compound; symmetry; case; method; remark; result; observed
rock-salt HfC; Fm3̄m; uniaxial strain ε = +0.5% along [110]; revTPSS; -; "density of electronic states g(E) within roughly 0.2 eV on either side of the Fermi level 0.142 states/eV per atom; energy relative to the unstrained structure 0.407 meV atom⁻¹; axial stress under uniaxial loading (tensile positive) 2.189 GPa"; -
rhombohedral Zr₂N; R3̄m; -; DFT (PBEsol); -; "density of electronic states g(E) within roughly 0.2 eV on either side of the Fermi level 0.677 states/eV per atom; average vF 4.069 10⁵ m/s; arithmetic mean of the Voigt and Reuss shear moduli 34.09 GPa; Young's modulus (Voigt–Reuss–Hill average) 95.32 GPa; c11 287.4 GPa; c12 101.9 GPa"; -
inverse Heusler CoFe₂Si; F4̄3m; (001) biaxial strain, ε∥ = +1.5%, ε⊥ = 0; DFT (PBEsol); -; "density of electronic states g(E) within roughly 0.2 eV on either side of the Fermi level 0.427 states/eV per atom; average vF 3.933 10⁵ m/s; spin polarization near EF 45.32 %; highest spin moment of any atom 2.653 μB; energy relative to the unstrained structure 7.652 meV atom⁻¹; average in-plane stress (tensile positive) 7.417 GPa"; -
tetragonal CuPt; P4/nmm; -; DFT (r2SCAN); -; "density of electronic states g(E) within roughly 0.2 eV on either side of the Fermi level 0.712 states/eV per atom; average vF 4.818 10⁵ m/s; directionally averaged bare plasma frequency 6.937 eV; intraband plasma frequency ωp (E ∥ ab) 7.573 eV; c-axis Drude plasma frequency 5.447 eV; (ρλ)_avg over directions 7.549 10⁻¹⁶ Ω m²"; -
cubic GaZnRhMg; F4̄3m; -; DFT (LDA); -; "density of electronic states g(E) within roughly 0.2 eV on either side of the Fermi level 0.369 states/eV per atom; average vF 8.303 10⁵ m/s"; -
tetragonal Ga₅CuHf; P4/mmm; -; WC; -; density of electronic states g(E) within roughly 0.2 eV on either side of the Fermi level 0.339 states/eV per atom; -
tetragonal Au₂YGe₂; I4/mmm; -; optB88-vdW; -; density of electronic states g(E) within roughly 0.2 eV on either side of the Fermi level 0.281 states/eV per atom; -
L12 GaFe₃; -; (001) biaxial strain, ε∥ = +2%, ε⊥ = 0; hybrid DFT (HSE06); -; "density of electronic states g(E) within roughly 0.2 eV on either side of the Fermi level 0.419 states/eV per atom; spin polarization near EF -40.02 %; highest spin moment of any atom 3.139 μB; energy relative to the unstrained structure -4.968 meV atom⁻¹; average in-plane stress (tensile positive) 0.255 GPa"; unstrained GaFe3 (Fm-3m): ordered moment 2.18 μB (for Fe, 298 K, site D)
trigonal ordered In₀.₅Ga₀.₅Sb₀.₇₅As₀.₂₅; P3m1; -; DFT (PBEsol); -; density of electronic states g(E) within roughly 0.2 eV on either side of the Fermi level 0.082 states/eV per atom; -
NiAgAl; Cmcm; on the lattice of NiCuAl; DFT (r2SCAN); -; density of electronic states g(E) within roughly 0.2 eV on either side of the Fermi level 0.246 states/eV per atom; -
ScCoZn; Imma; -; DFT (PBEsol); -; "density of electronic states g(E) within roughly 0.2 eV on either side of the Fermi level 0.697 states/eV per atom; arithmetic mean of the Voigt and Reuss shear moduli 62.33 GPa; Young's modulus (Voigt–Reuss–Hill average) 161.6 GPa; polycrystalline Poisson's ratio ν (Hill average) 0.296; aggregate compressional wave velocity VP 5.724 km/s; aggregate shear-wave velocity VS 3.082 km/s"; -
Na3CdF6; R3; -; DFT (r2SCAN); doubtful: the average over energy may be far from the value at the Fermi level itself, and can even change the other way; density of electronic states g(E) within roughly 0.2 eV on either side of the Fermi level 1.032 states/eV per atom; -
tetragonal SbTeO; I4/mmm; -; WC; -; density of electronic states g(E) within roughly 0.2 eV on either side of the Fermi level 0.212 states/eV per atom; -
Ba2Cu2CoO2Se2; I4/mmm; -; DFT (r2SCAN); doubtful: the run may have ended in a false, metastable or unconverged electronic or spin state; "density of electronic states g(E) within roughly 0.2 eV on either side of the Fermi level 0.254 states/eV per atom; spin polarization near EF -69.79 %; highest spin moment of any atom 2.405 μB"; -
tetragonal CdAu₂GeTe₄; I4̄2m; cell parameters taken from Au₂CdSiTe₄; DFT (r2SCAN); -; density of electronic states g(E) within roughly 0.2 eV on either side of the Fermi level 0.061 states/eV per atom; -
tetragonal Ni₅GeGa; P4/mmm; -; DFT (PBEsol); -; "density of electronic states g(E) within roughly 0.2 eV on either side of the Fermi level 0.966 states/eV per atom; arithmetic mean of the Voigt and Reuss shear moduli 62.76 GPa; Young's modulus (Voigt–Reuss–Hill average) 168.5 GPa; c11 238.6 GPa; c12 135.5 GPa; c13 164.9 GPa"; -
tetragonal Zn₂AuTi; P4/mmm; -; hybrid DFT (HSE06); -; "density of electronic states g(E) within roughly 0.2 eV on either side of the Fermi level 0.617 states/eV per atom; average vF 5.352 10⁵ m/s"; -
Y6In2O; Fm-3m; -; DFT (PBEsol); -; "density of electronic states g(E) within roughly 0.2 eV on either side of the Fermi level 0.833 states/eV per atom; arithmetic mean of the Voigt and Reuss shear moduli 38.05 GPa; Young's modulus (Voigt–Reuss–Hill average) 95.94 GPa; c11 109.6 GPa; c12 45.42 GPa; c44 42.65 GPa"; -
NbRu3B; Pm-3m; -; DFT (r2SCAN); -; density of electronic states g(E) within roughly 0.2 eV on either side of the Fermi level 0.287 states/eV per atom; -
TaW2Ga; P4/mmm; -; hybrid DFT (HSE06); -; "density of electronic states g(E) within roughly 0.2 eV on either side of the Fermi level 0.491 states/eV per atom; average vF 3.710 10⁵ m/s; arithmetic mean of the Voigt and Reuss shear moduli 111.4 GPa; Young's modulus (Voigt–Reuss–Hill average) 289.8 GPa; c11 337.5 GPa; c12 198.3 GPa"; -
PtAl; Pmmn; -; HSE12s; -; "density of electronic states g(E) within roughly 0.2 eV on either side of the Fermi level 0.280 states/eV per atom; average vF 8.336 10⁵ m/s"; -
tetragonal ordered Hf₀.₅Zr₀.₅SiAs; P4mm; cell parameters taken from HfZrGe₂As₂; optPBE-vdW; doubtful; density of electronic states g(E) within roughly 0.2 eV on either side of the Fermi level 0.379 states/eV per atom; -
RuIr3; I4/mmm; -; vdW-DF-cx; -; "density of electronic states g(E) within roughly 0.2 eV on either side of the Fermi level 0.940 states/eV per atom; average vF 6.477 10⁵ m/s"; -
monoclinic Al₂Cu₂Rh; Cm; -; hybrid DFT (HSE06); -; density of electronic states g(E) within roughly 0.2 eV on either side of the Fermi level 0.244 states/eV per atom; -